DFT results

[HSE06] Cs6TaO4 in C2221: theoretical energy gap = 0.00 eV
[HSE06] gadolinium titanium tantalate in P212121: theoretical energy gap = 4.90 eV